Relaxed structures from a DFT study of these cases:
- a 2-atom Sb cluster on TiN(111), with a full layer of O in the places of the next N
- a single Sb adatom on TiN(111), with a full layer of O in the places of the next N
- a 3-atom Sb cluster on TiN(111), with a full layer of O in the places of the next N
- a 4-atom Sb cluster on TiN(111), with a full layer of O in the places of the next N
- a 5-atom Sb cluster on TiN(111), with a full layer of O in the places of the next N
- a 6-atom Sb cluster on TiN(111), with a full layer of O in the places of the next N

They can include metastable forms and reference structures, such as a clean host or a free molecule. Learned potentials proposed many of the starting structures, and made any amorphous part.

A slab (N36O24Sb2Ti48), relaxed in PBEsol with the first 48 atoms held:
110
Lattice="10.3475 0 0 -5.1737 8.9612 0 0 0 27.7" pbc="T T F"
O 1.725 0 2
O 6.898 0 2
O -0.862 1.494 2
O 4.311 1.494 2
O 1.725 2.987 2
O 6.898 2.987 2
O -0.862 4.481 2
O 4.311 4.481 2
O -3.449 5.974 2
O 1.725 5.974 2
O -0.862 7.468 2
O 4.311 7.468 2
Ti 3.449 0 2.95
Ti 8.623 0 2.95
Ti 0.862 1.494 2.95
Ti 6.036 1.494 2.95
Ti -1.725 2.987 2.95
Ti 3.449 2.987 2.95
Ti 0.862 4.481 2.95
Ti 6.036 4.481 2.95
Ti -1.725 5.974 2.95
Ti 3.449 5.974 2.95
Ti -4.312 7.468 2.95
Ti 0.862 7.468 2.95
N 0 0 4.17
N 5.174 0 4.17
N 2.587 1.494 4.17
N 7.761 1.494 4.17
N 0 2.987 4.17
N 5.174 2.987 4.17
N -2.587 4.481 4.17
N 2.587 4.481 4.17
N 0 5.974 4.17
N 5.174 5.974 4.17
N -2.587 7.468 4.17
N 2.587 7.468 4.17
Ti 1.725 0 5.389
Ti 6.898 0 5.389
Ti -0.862 1.494 5.389
Ti 4.311 1.494 5.389
Ti 1.725 2.987 5.389
Ti 6.898 2.987 5.389
Ti -0.862 4.481 5.389
Ti 4.311 4.481 5.389
Ti -3.449 5.974 5.389
Ti 1.725 5.974 5.389
Ti -0.862 7.468 5.389
Ti 4.311 7.468 5.389
N 3.448 0.004 6.596
N 0.861 1.496 6.596
N 6.037 1.49 6.598
N 3.452 2.988 6.597
N 8.622 2.984 6.596
N 0.862 4.481 6.594
N 6.039 4.481 6.596
N -1.725 5.978 6.596
N 3.452 5.973 6.597
N -4.31 7.471 6.597
N 0.861 7.465 6.596
N 3.448 8.958 6.596
Ti -0.004 0.008 7.802
Ti 2.583 1.5 7.806
Ti 7.767 1.489 7.81
Ti 0 2.993 7.8
Ti 5.181 2.987 7.799
Ti -2.575 4.481 7.804
Ti 2.58 4.481 7.801
Ti 0 5.968 7.8
Ti 5.18 5.975 7.799
Ti -2.581 7.472 7.81
Ti 2.583 7.461 7.805
Ti -0.004 8.954 7.802
N 6.903 0.009 9.026
N 4.312 1.492 9.035
N 9.486 1.49 9.028
N 1.734 2.982 9.018
N 6.886 2.989 9.025
N -0.863 4.481 9.021
N 4.309 4.481 9.033
N 1.734 5.98 9.018
N 6.886 5.973 9.025
N -0.862 7.471 9.028
N 4.312 7.47 9.035
N -3.445 8.952 9.026
Ti 0.895 4.481 10.147
Ti 0.879 1.45 10.198
Ti 8.574 2.985 10.187
Ti -1.774 5.976 10.187
Ti 0.879 7.512 10.198
Ti 3.45 0.003 10.27
Ti 6.035 1.49 10.267
Ti 3.445 2.99 10.267
Ti 6.042 4.481 10.274
Ti 3.445 5.972 10.267
Ti -4.312 7.471 10.267
Ti 3.45 8.959 10.27
O -0.002 0.007 11.209
O 2.582 1.498 11.203
O 7.768 1.495 11.206
O 5.172 2.989 11.199
O -2.578 4.481 11.202
O 2.58 4.481 11.2
O 5.172 5.973 11.199
O -2.58 7.466 11.206
O 2.582 7.463 11.203
O -0.002 8.955 11.209
O 0.016 3.007 11.328
O 0.017 5.955 11.328
Sb -0.147 3.141 13.379
Sb -0.146 5.82 13.379

A slab (N36O24Sb3Ti48), relaxed in r2SCAN+rVV10 with the first 48 atoms held:
111
Lattice="10.3475 0 0 -5.1737 8.9612 0 0 0 27.7" pbc="T T F"
O 1.725 0 2
O 6.898 0 2
O -0.862 1.494 2
O 4.311 1.494 2
O 1.725 2.987 2
O 6.898 2.987 2
O -0.862 4.481 2
O 4.311 4.481 2
O -3.449 5.974 2
O 1.725 5.974 2
O -0.862 7.468 2
O 4.311 7.468 2
Ti 3.449 0 2.95
Ti 8.623 0 2.95
Ti 0.862 1.494 2.95
Ti 6.036 1.494 2.95
Ti -1.725 2.987 2.95
Ti 3.449 2.987 2.95
Ti 0.862 4.481 2.95
Ti 6.036 4.481 2.95
Ti -1.725 5.974 2.95
Ti 3.449 5.974 2.95
Ti -4.312 7.468 2.95
Ti 0.862 7.468 2.95
N 0 0 4.17
N 5.174 0 4.17
N 2.587 1.494 4.17
N 7.761 1.494 4.17
N 0 2.987 4.17
N 5.174 2.987 4.17
N -2.587 4.481 4.17
N 2.587 4.481 4.17
N 0 5.974 4.17
N 5.174 5.974 4.17
N -2.587 7.468 4.17
N 2.587 7.468 4.17
Ti 1.725 0 5.389
Ti 6.898 0 5.389
Ti -0.862 1.494 5.389
Ti 4.311 1.494 5.389
Ti 1.725 2.987 5.389
Ti 6.898 2.987 5.389
Ti -0.862 4.481 5.389
Ti 4.311 4.481 5.389
Ti -3.449 5.974 5.389
Ti 1.725 5.974 5.389
Ti -0.862 7.468 5.389
Ti 4.311 7.468 5.389
N 3.45 0.001 6.609
N 8.624 0.001 6.608
N 0.864 1.494 6.611
N 6.036 1.496 6.608
N -1.724 2.988 6.611
N 3.45 2.989 6.612
N 0.864 4.481 6.609
N 6.036 4.483 6.611
N -1.724 5.976 6.609
N 3.45 5.976 6.609
N -4.31 7.469 6.612
N 0.863 7.468 6.609
Ti 0 0.004 7.823
Ti 5.175 0.004 7.821
Ti 2.588 1.494 7.823
Ti 7.76 1.493 7.82
Ti 0.004 2.99 7.82
Ti 5.178 2.989 7.823
Ti -2.586 4.485 7.821
Ti 2.587 4.486 7.823
Ti 0 5.975 7.822
Ti 5.172 5.976 7.823
Ti -2.583 7.47 7.823
Ti 2.59 7.471 7.822
N 1.724 0.003 9.061
N 6.901 0.006 9.052
N -0.858 1.496 9.056
N 4.31 1.496 9.059
N 1.725 2.989 9.062
N 6.899 2.993 9.056
N -0.86 4.486 9.059
N 4.313 4.482 9.062
N -3.448 5.976 9.062
N 1.729 5.97 9.057
N -0.868 7.469 9.056
N 4.314 7.468 9.06
Ti 3.457 0.008 10.299
Ti 8.626 0.004 10.283
Ti 0.867 1.502 10.313
Ti 6.039 1.499 10.282
Ti -1.721 2.994 10.276
Ti 3.457 2.996 10.3
Ti 0.866 4.489 10.309
Ti 6.041 4.489 10.31
Ti -1.719 5.982 10.31
Ti 3.452 5.985 10.302
Ti -4.307 7.479 10.299
Ti 0.866 7.474 10.257
O -0.002 0.004 11.238
O 2.586 1.493 11.236
O 7.762 1.494 11.233
O 0 2.987 11.237
O 5.179 2.987 11.239
O -2.587 4.481 11.237
O 2.586 4.484 11.239
O 0.001 5.977 11.239
O 5.173 5.974 11.237
O -2.583 7.468 11.238
O 0.002 8.96 11.244
O 2.583 7.471 11.25
Sb 1.162 8.024 14.021
Sb 7.5 1.487 14.307
Sb 1.832 8.892 16.535

A slab (N36O24Sb3Ti48), relaxed in r2SCAN+rVV10 with the first 48 atoms held:
111
Lattice="10.3475 0 0 -5.1737 8.9612 0 0 0 27.7" pbc="T T F"
O 1.725 0 2
O 6.898 0 2
O -0.862 1.494 2
O 4.311 1.494 2
O 1.725 2.987 2
O 6.898 2.987 2
O -0.862 4.481 2
O 4.311 4.481 2
O -3.449 5.974 2
O 1.725 5.974 2
O -0.862 7.468 2
O 4.311 7.468 2
Ti 3.449 0 2.95
Ti 8.623 0 2.95
Ti 0.862 1.494 2.95
Ti 6.036 1.494 2.95
Ti -1.725 2.987 2.95
Ti 3.449 2.987 2.95
Ti 0.862 4.481 2.95
Ti 6.036 4.481 2.95
Ti -1.725 5.974 2.95
Ti 3.449 5.974 2.95
Ti -4.312 7.468 2.95
Ti 0.862 7.468 2.95
N 0 0 4.17
N 5.174 0 4.17
N 2.587 1.494 4.17
N 7.761 1.494 4.17
N 0 2.987 4.17
N 5.174 2.987 4.17
N -2.587 4.481 4.17
N 2.587 4.481 4.17
N 0 5.974 4.17
N 5.174 5.974 4.17
N -2.587 7.468 4.17
N 2.587 7.468 4.17
Ti 1.725 0 5.389
Ti 6.898 0 5.389
Ti -0.862 1.494 5.389
Ti 4.311 1.494 5.389
Ti 1.725 2.987 5.389
Ti 6.898 2.987 5.389
Ti -0.862 4.481 5.389
Ti 4.311 4.481 5.389
Ti -3.449 5.974 5.389
Ti 1.725 5.974 5.389
Ti -0.862 7.468 5.389
Ti 4.311 7.468 5.389
N 3.447 -0.001 6.611
N 0.861 1.495 6.608
N 6.036 1.491 6.609
N -1.725 2.987 6.603
N 3.452 2.986 6.608
N 0.864 4.479 6.607
N 6.038 4.48 6.608
N -1.727 5.975 6.607
N 3.45 5.972 6.611
N 0.86 7.464 6.608
N 6.033 7.47 6.608
N 3.446 8.96 6.609
Ti -0.002 0.002 7.821
Ti 2.581 1.497 7.818
Ti 7.765 1.5 7.822
Ti -0.009 2.987 7.819
Ti 5.176 2.986 7.821
Ti -2.583 4.473 7.819
Ti 2.585 4.472 7.821
Ti -0.005 5.966 7.819
Ti 5.179 5.971 7.817
Ti -2.593 7.461 7.821
Ti 2.582 7.463 7.814
Ti -0.001 8.955 7.814
N -0.862 4.481 9.05
N 4.306 1.493 9.062
N 9.487 1.486 9.05
N 1.729 2.985 9.057
N 6.891 2.985 9.05
N 4.303 4.48 9.06
N 1.728 5.983 9.057
N 6.894 5.977 9.057
N -0.857 7.475 9.057
N 4.313 7.463 9.062
N -3.445 8.953 9.06
N 1.722 8.958 9.058
Ti 8.617 2.978 10.231
Ti 0.867 4.493 10.247
Ti -1.716 5.985 10.248
Ti 3.444 0.004 10.308
Ti 8.623 0.006 10.289
Ti 0.867 1.488 10.256
Ti 6.041 1.497 10.289
Ti 3.457 2.99 10.324
Ti 6.029 4.482 10.256
Ti 3.455 5.971 10.308
Ti -4.313 7.477 10.324
Ti 0.857 7.459 10.325
O 10.342 0.002 11.237
O 2.586 1.499 11.238
O 7.757 1.488 11.238
O 5.178 2.983 11.237
O 2.585 4.475 11.236
O -0.003 5.969 11.233
O 5.178 5.976 11.238
O -2.591 7.463 11.236
O 2.583 7.467 11.232
O 0.001 8.957 11.232
O -0.002 2.993 11.316
O -2.581 4.482 11.315
Sb -0.008 3.181 13.666
Sb -2.412 4.568 13.671
Sb 8.004 1.91 14.235

A slab (N36O24Sb3Ti48), relaxed in r2SCAN+rVV10 with the first 48 atoms held:
111
Lattice="10.3475 0 0 -5.1737 8.9612 0 0 0 27.7" pbc="T T F"
O 1.725 0 2
O 6.898 0 2
O -0.862 1.494 2
O 4.311 1.494 2
O 1.725 2.987 2
O 6.898 2.987 2
O -0.862 4.481 2
O 4.311 4.481 2
O -3.449 5.974 2
O 1.725 5.974 2
O -0.862 7.468 2
O 4.311 7.468 2
Ti 3.449 0 2.95
Ti 8.623 0 2.95
Ti 0.862 1.494 2.95
Ti 6.036 1.494 2.95
Ti -1.725 2.987 2.95
Ti 3.449 2.987 2.95
Ti 0.862 4.481 2.95
Ti 6.036 4.481 2.95
Ti -1.725 5.974 2.95
Ti 3.449 5.974 2.95
Ti -4.312 7.468 2.95
Ti 0.862 7.468 2.95
N 0 0 4.17
N 5.174 0 4.17
N 2.587 1.494 4.17
N 7.761 1.494 4.17
N 0 2.987 4.17
N 5.174 2.987 4.17
N -2.587 4.481 4.17
N 2.587 4.481 4.17
N 0 5.974 4.17
N 5.174 5.974 4.17
N -2.587 7.468 4.17
N 2.587 7.468 4.17
Ti 1.725 0 5.389
Ti 6.898 0 5.389
Ti -0.862 1.494 5.389
Ti 4.311 1.494 5.389
Ti 1.725 2.987 5.389
Ti 6.898 2.987 5.389
Ti -0.862 4.481 5.389
Ti 4.311 4.481 5.389
Ti -3.449 5.974 5.389
Ti 1.725 5.974 5.389
Ti -0.862 7.468 5.389
Ti 4.311 7.468 5.389
N 3.447 0.003 6.607
N 0.86 1.492 6.609
N 6.035 1.495 6.611
N -1.723 2.986 6.609
N 3.449 2.989 6.608
N 0.863 4.481 6.601
N 6.04 4.481 6.607
N -1.723 5.975 6.609
N 3.449 5.973 6.607
N 0.86 7.469 6.609
N 6.035 7.466 6.611
N 3.447 8.959 6.606
Ti 5.165 0.002 7.818
Ti 2.588 1.496 7.823
Ti 7.765 1.488 7.813
Ti 0.008 2.997 7.823
Ti 5.172 2.997 7.82
Ti -2.587 4.481 7.824
Ti 2.577 4.481 7.818
Ti 0.008 5.965 7.824
Ti 5.172 5.964 7.819
Ti -2.583 7.473 7.814
Ti 2.588 7.465 7.822
Ti 5.165 8.96 7.818
N 6.905 0.005 9.061
N 4.315 1.484 9.058
N 9.481 1.489 9.059
N 1.725 2.985 9.051
N 6.892 2.988 9.062
N -0.871 4.481 9.051
N 4.319 4.481 9.057
N 1.725 5.978 9.051
N 6.892 5.974 9.062
N -0.866 7.473 9.059
N 4.315 7.479 9.058
N -3.444 8.957 9.061
Ti 3.456 2.971 10.233
Ti 0.841 4.481 10.241
Ti 3.456 5.991 10.232
Ti 3.447 0.007 10.343
Ti 0.866 1.497 10.27
Ti 6.035 1.5 10.294
Ti -1.717 2.991 10.273
Ti 6.042 4.484 10.344
Ti -1.717 5.975 10.273
Ti -4.31 7.465 10.294
Ti 0.865 7.467 10.27
Ti 3.446 8.958 10.347
O 5.169 0 11.234
O 10.341 0.001 11.234
O 2.585 1.495 11.237
O 7.765 1.489 11.236
O 5.174 2.998 11.239
O -2.587 4.481 11.237
O 5.173 5.965 11.239
O -2.583 7.473 11.236
O 2.586 7.468 11.237
O 0.005 2.983 11.258
O 2.585 4.482 11.338
O 0.005 5.98 11.259
Sb 2.697 4.487 13.556
Sb 0.323 5.823 14.049
Sb 0.328 3.148 14.06

A slab (N36O24Sb3Ti48), relaxed in r2SCAN+rVV10 with the first 48 atoms held:
111
Lattice="10.3475 0 0 -5.1737 8.9612 0 0 0 27.7" pbc="T T F"
O 1.725 0 2
O 6.898 0 2
O -0.862 1.494 2
O 4.311 1.494 2
O 1.725 2.987 2
O 6.898 2.987 2
O -0.862 4.481 2
O 4.311 4.481 2
O -3.449 5.974 2
O 1.725 5.974 2
O -0.862 7.468 2
O 4.311 7.468 2
Ti 3.449 0 2.95
Ti 8.623 0 2.95
Ti 0.862 1.494 2.95
Ti 6.036 1.494 2.95
Ti -1.725 2.987 2.95
Ti 3.449 2.987 2.95
Ti 0.862 4.481 2.95
Ti 6.036 4.481 2.95
Ti -1.725 5.974 2.95
Ti 3.449 5.974 2.95
Ti -4.312 7.468 2.95
Ti 0.862 7.468 2.95
N 0 0 4.17
N 5.174 0 4.17
N 2.587 1.494 4.17
N 7.761 1.494 4.17
N 0 2.987 4.17
N 5.174 2.987 4.17
N -2.587 4.481 4.17
N 2.587 4.481 4.17
N 0 5.974 4.17
N 5.174 5.974 4.17
N -2.587 7.468 4.17
N 2.587 7.468 4.17
Ti 1.725 0 5.389
Ti 6.898 0 5.389
Ti -0.862 1.494 5.389
Ti 4.311 1.494 5.389
Ti 1.725 2.987 5.389
Ti 6.898 2.987 5.389
Ti -0.862 4.481 5.389
Ti 4.311 4.481 5.389
Ti -3.449 5.974 5.389
Ti 1.725 5.974 5.389
Ti -0.862 7.468 5.389
Ti 4.311 7.468 5.389
N 3.453 0.001 6.609
N 8.623 0.001 6.604
N 0.864 1.493 6.61
N 6.036 1.497 6.607
N 3.45 2.99 6.611
N 8.622 2.986 6.609
N 0.861 4.478 6.609
N 6.035 4.485 6.609
N -1.723 5.974 6.61
N 3.448 5.976 6.608
N -4.309 7.47 6.609
N 0.863 7.466 6.607
Ti 5.183 0.002 7.821
Ti 10.34 0.001 7.823
Ti 2.59 1.495 7.814
Ti 7.762 1.488 7.824
Ti -0.002 2.985 7.823
Ti 5.179 2.992 7.823
Ti 2.587 4.49 7.821
Ti 7.76 4.479 7.817
Ti 0.006 5.976 7.823
Ti 5.17 5.981 7.821
Ti -2.583 7.471 7.817
Ti 2.588 7.475 7.818
N 1.727 0.001 9.059
N 6.897 0.001 9.051
N -0.856 1.5 9.051
N 4.303 1.493 9.059
N 1.728 2.991 9.063
N 6.897 2.992 9.059
N -0.859 4.488 9.062
N 4.316 4.473 9.06
N -3.447 5.971 9.062
N 1.724 5.97 9.057
N -0.874 7.468 9.057
N 4.316 7.463 9.052
Ti 8.632 0.008 10.231
Ti 0.847 7.469 10.24
Ti 0.857 1.487 10.292
Ti 6.026 1.489 10.264
Ti 3.445 2.988 10.313
Ti 8.621 2.988 10.268
Ti 0.856 4.473 10.32
Ti 6.03 4.481 10.314
Ti -1.721 5.965 10.314
Ti 3.456 5.961 10.254
Ti 6.033 7.463 10.294
Ti -1.713 8.958 10.316
O 5.18 0.001 11.236
O 2.587 1.492 11.234
O -0.001 2.982 11.238
O 5.177 2.988 11.237
O 2.582 4.486 11.24
O 7.758 4.479 11.239
O 0.006 5.973 11.239
O 5.173 5.983 11.238
O -2.587 7.47 11.233
O -5.168 8.958 11.241
O 7.755 1.49 11.296
O 2.583 7.471 11.33
Sb 2.416 7.506 13.601
Sb 7.639 1.312 13.788
Sb 4.717 8.856 14.22

A slab (N36O24Sb3Ti48), relaxed in r2SCAN+rVV10 with the first 48 atoms held:
111
Lattice="10.3475 0 0 -5.1737 8.9612 0 0 0 27.7" pbc="T T F"
O 1.725 0 2
O 6.898 0 2
O -0.862 1.494 2
O 4.311 1.494 2
O 1.725 2.987 2
O 6.898 2.987 2
O -0.862 4.481 2
O 4.311 4.481 2
O -3.449 5.974 2
O 1.725 5.974 2
O -0.862 7.468 2
O 4.311 7.468 2
Ti 3.449 0 2.95
Ti 8.623 0 2.95
Ti 0.862 1.494 2.95
Ti 6.036 1.494 2.95
Ti -1.725 2.987 2.95
Ti 3.449 2.987 2.95
Ti 0.862 4.481 2.95
Ti 6.036 4.481 2.95
Ti -1.725 5.974 2.95
Ti 3.449 5.974 2.95
Ti -4.312 7.468 2.95
Ti 0.862 7.468 2.95
N 0 0 4.17
N 5.174 0 4.17
N 2.587 1.494 4.17
N 7.761 1.494 4.17
N 0 2.987 4.17
N 5.174 2.987 4.17
N -2.587 4.481 4.17
N 2.587 4.481 4.17
N 0 5.974 4.17
N 5.174 5.974 4.17
N -2.587 7.468 4.17
N 2.587 7.468 4.17
Ti 1.725 0 5.389
Ti 6.898 0 5.389
Ti -0.862 1.494 5.389
Ti 4.311 1.494 5.389
Ti 1.725 2.987 5.389
Ti 6.898 2.987 5.389
Ti -0.862 4.481 5.389
Ti 4.311 4.481 5.389
Ti -3.449 5.974 5.389
Ti 1.725 5.974 5.389
Ti -0.862 7.468 5.389
Ti 4.311 7.468 5.389
N 3.453 0.001 6.611
N 8.622 0.001 6.611
N 0.86 1.489 6.609
N 6.038 1.497 6.613
N -1.726 2.992 6.611
N 3.449 2.988 6.61
N 0.863 4.481 6.611
N 6.038 4.486 6.613
N -1.722 5.978 6.613
N 3.448 5.973 6.61
N -4.312 7.467 6.611
N 0.866 7.472 6.612
Ti 5.179 0.005 7.831
Ti 2.583 1.498 7.827
Ti 7.768 1.494 7.824
Ti 0.004 2.986 7.824
Ti 5.17 2.996 7.822
Ti -2.583 4.487 7.83
Ti 2.588 4.479 7.821
Ti 0.01 5.978 7.819
Ti 5.165 5.982 7.84
Ti -2.594 7.475 7.824
Ti 2.595 7.467 7.838
Ti 5.171 8.955 7.824
N 1.732 3 9.047
N 6.893 0 9.063
N 4.319 1.487 9.058
N 9.48 1.5 9.055
N 6.898 2.986 9.066
N -0.872 4.482 9.058
N 4.315 4.481 9.063
N -3.446 5.971 9.064
N 1.722 5.978 9.062
N -0.862 7.465 9.066
N 4.317 7.478 9.062
N -3.443 8.96 9.056
Ti 0.884 1.524 10.225
Ti 3.45 0.012 10.319
Ti 6.045 1.508 10.312
Ti -1.72 2.987 10.329
Ti 3.471 2.958 10.253
Ti 0.823 4.478 10.251
Ti 6.033 4.496 10.322
Ti -1.718 5.993 10.319
Ti 3.468 6.008 10.251
Ti -4.296 7.444 10.257
Ti 0.876 7.474 10.33
Ti 3.424 8.96 10.251
O 2.58 1.485 11.227
O 7.767 1.5 11.24
O -0.005 2.981 11.226
O 5.172 2.992 11.239
O -2.586 4.479 11.236
O 0.005 5.976 11.238
O -2.585 7.475 11.242
O 0 8.959 11.236
O 5.165 5.971 11.252
O 2.586 7.458 11.252
O 0.026 0.045 11.369
O 2.571 4.455 11.359
Sb 0.07 0.08 13.482
Sb 2.542 4.395 13.479
Sb 1.329 2.22 14.473

A slab (N36O24Sb3Ti48, net moment 0.7 μB), relaxed in r2SCAN+rVV10 with the first 48 atoms held:
111
Lattice="10.3475 0 0 -5.1737 8.9612 0 0 0 27.7" pbc="T T F"
O 1.725 0 2
O 6.898 0 2
O -0.862 1.494 2
O 4.311 1.494 2
O 1.725 2.987 2
O 6.898 2.987 2
O -0.862 4.481 2
O 4.311 4.481 2
O -3.449 5.974 2
O 1.725 5.974 2
O -0.862 7.468 2
O 4.311 7.468 2
Ti 3.449 0 2.95
Ti 8.623 0 2.95
Ti 0.862 1.494 2.95
Ti 6.036 1.494 2.95
Ti -1.725 2.987 2.95
Ti 3.449 2.987 2.95
Ti 0.862 4.481 2.95
Ti 6.036 4.481 2.95
Ti -1.725 5.974 2.95
Ti 3.449 5.974 2.95
Ti -4.312 7.468 2.95
Ti 0.862 7.468 2.95
N 0 0 4.17
N 5.174 0 4.17
N 2.587 1.494 4.17
N 7.761 1.494 4.17
N 0 2.987 4.17
N 5.174 2.987 4.17
N -2.587 4.481 4.17
N 2.587 4.481 4.17
N 0 5.974 4.17
N 5.174 5.974 4.17
N -2.587 7.468 4.17
N 2.587 7.468 4.17
Ti 1.725 0 5.389
Ti 6.898 0 5.389
Ti -0.862 1.494 5.389
Ti 4.311 1.494 5.389
Ti 1.725 2.987 5.389
Ti 6.898 2.987 5.389
Ti -0.862 4.481 5.389
Ti 4.311 4.481 5.389
Ti -3.449 5.974 5.389
Ti 1.725 5.974 5.389
Ti -0.862 7.468 5.389
Ti 4.311 7.468 5.389
N 3.449 0.002 6.61
N 8.621 -0.001 6.611
N 0.864 1.495 6.611
N 6.043 1.494 6.61
N -1.725 2.988 6.609
N 3.455 2.986 6.607
N 0.859 4.475 6.609
N 6.038 4.486 6.612
N -1.73 5.975 6.612
N 3.448 5.975 6.61
N -4.315 7.474 6.613
N 0.86 7.463 6.607
Ti -0.01 0.016 7.838
Ti 5.179 0 7.81
Ti 2.588 1.5 7.829
Ti 7.773 1.5 7.832
Ti -0.012 2.98 7.832
Ti 5.182 2.986 7.819
Ti -2.583 4.473 7.839
Ti 2.584 4.476 7.81
Ti -0.004 5.967 7.819
Ti 5.172 5.979 7.818
Ti -2.591 7.472 7.818
Ti 2.58 7.47 7.829
N 4.295 1.491 9.05
N 1.736 5.987 9.049
N -0.864 1.497 9.074
N 1.729 2.984 9.054
N 6.898 2.997 9.059
N -0.87 4.486 9.059
N 4.311 4.482 9.063
N -3.449 5.973 9.07
N -0.863 7.468 9.063
N 4.317 7.459 9.063
N -3.444 8.952 9.063
N 1.725 8.956 9.054
Ti 6.001 1.495 10.197
Ti -1.731 2.999 10.245
Ti 0.879 4.513 10.197
Ti 3.45 0.005 10.32
Ti 0.87 1.458 10.25
Ti 3.454 2.992 10.308
Ti 6.046 4.471 10.318
Ti -1.719 5.962 10.317
Ti 3.447 5.976 10.32
Ti -4.31 7.467 10.315
Ti 0.857 7.467 10.307
Ti 3.476 8.937 10.25
O 0 0 11.246
O 2.593 1.505 11.244
O 5.176 2.983 11.237
O 2.586 4.473 11.236
O 0.003 5.97 11.237
O 5.171 5.971 11.238
O -2.583 7.469 11.238
O 2.574 7.468 11.244
O 0.007 8.958 11.236
O -2.588 4.482 11.257
O 7.727 1.478 11.384
O 0.031 3.009 11.384
Sb 7.151 1.161 13.376
Sb 0.594 3.349 13.375
Sb -1.317 2.282 14.909

A slab (N36O24Sb3Ti48, net moment 0.7 μB), relaxed in r2SCAN+rVV10 with the first 48 atoms held:
111
Lattice="10.3475 0 0 -5.1737 8.9612 0 0 0 27.7" pbc="T T F"
O 1.725 0 2
O 6.898 0 2
O -0.862 1.494 2
O 4.311 1.494 2
O 1.725 2.987 2
O 6.898 2.987 2
O -0.862 4.481 2
O 4.311 4.481 2
O -3.449 5.974 2
O 1.725 5.974 2
O -0.862 7.468 2
O 4.311 7.468 2
Ti 3.449 0 2.95
Ti 8.623 0 2.95
Ti 0.862 1.494 2.95
Ti 6.036 1.494 2.95
Ti -1.725 2.987 2.95
Ti 3.449 2.987 2.95
Ti 0.862 4.481 2.95
Ti 6.036 4.481 2.95
Ti -1.725 5.974 2.95
Ti 3.449 5.974 2.95
Ti -4.312 7.468 2.95
Ti 0.862 7.468 2.95
N 0 0 4.17
N 5.174 0 4.17
N 2.587 1.494 4.17
N 7.761 1.494 4.17
N 0 2.987 4.17
N 5.174 2.987 4.17
N -2.587 4.481 4.17
N 2.587 4.481 4.17
N 0 5.974 4.17
N 5.174 5.974 4.17
N -2.587 7.468 4.17
N 2.587 7.468 4.17
Ti 1.725 0 5.389
Ti 6.898 0 5.389
Ti -0.862 1.494 5.389
Ti 4.311 1.494 5.389
Ti 1.725 2.987 5.389
Ti 6.898 2.987 5.389
Ti -0.862 4.481 5.389
Ti 4.311 4.481 5.389
Ti -3.449 5.974 5.389
Ti 1.725 5.974 5.389
Ti -0.862 7.468 5.389
Ti 4.311 7.468 5.389
N 8.63 0 6.609
N 0.86 1.495 6.61
N 6.036 1.492 6.609
N -1.726 2.993 6.607
N 3.446 2.981 6.614
N 0.861 4.48 6.609
N 6.03 4.48 6.612
N -1.728 5.98 6.609
N 3.452 5.969 6.612
N -4.312 7.467 6.61
N 0.868 7.469 6.608
N -1.723 8.96 6.611
Ti 2.576 1.477 7.84
Ti 7.766 1.494 7.81
Ti -0.006 2.985 7.831
Ti 5.171 2.982 7.819
Ti -2.59 4.49 7.818
Ti 2.585 4.476 7.819
Ti -0.004 5.98 7.81
Ti 5.177 5.981 7.84
Ti -2.599 7.475 7.833
Ti 2.596 7.468 7.817
Ti -5.16 8.955 7.832
Ti 0.002 8.956 7.831
N 6.881 0.004 9.049
N -0.851 4.468 9.049
N -0.861 1.498 9.054
N 4.317 1.502 9.063
N 1.73 2.996 9.063
N 6.897 2.986 9.063
N 4.312 4.482 9.07
N 1.724 5.973 9.063
N 6.89 5.97 9.059
N -0.859 7.471 9.054
N 4.312 7.458 9.059
N -3.452 8.958 9.074
Ti 3.457 0.038 10.25
Ti -1.706 5.939 10.196
Ti 6.029 7.456 10.244
Ti 3.41 8.96 10.193
Ti 0.891 1.52 10.252
Ti 6.034 1.491 10.327
Ti 3.449 2.988 10.308
Ti 8.616 2.988 10.304
Ti 0.86 4.476 10.321
Ti 6.041 4.493 10.316
Ti 3.458 5.984 10.322
Ti 0.866 7.461 10.304
O 2.587 1.493 11.248
O 7.766 1.496 11.236
O -0.013 2.987 11.245
O 5.18 2.985 11.239
O -2.584 4.485 11.237
O 2.584 4.486 11.239
O -0.001 5.982 11.236
O 2.589 7.472 11.237
O 0.008 8.951 11.245
O 5.172 5.973 11.258
O 10.312 0.015 11.383
O -2.557 7.445 11.384
Sb 9.732 0.33 13.37
Sb -1.993 7.102 13.37
Sb -3.904 8.176 14.907
